Calculated properties

| Compound | Case | Theory | Remark | Binding energy to the surface (negative if bound) [eV] |
|---|---|---|---|---|
| B(OEt)3 adsorbed on α-cristobalite SiO2(101) with 4.9 single silanols per nm² | coverage 0.61 per nm², intact | HSE06-D3//r²SCAN+rVV10 | the same calculation in r2SCAN+rVV10 missed its lab check | -1.03 |